Simulation summary

When InAl2Sb3 [Imm2, no. 44] is calculated with DFT-PBEsol (remark: without LO-TO splitting), the highest phonon wavenumber at q = 0 (without LO–TO splitting) is 307 cm-1.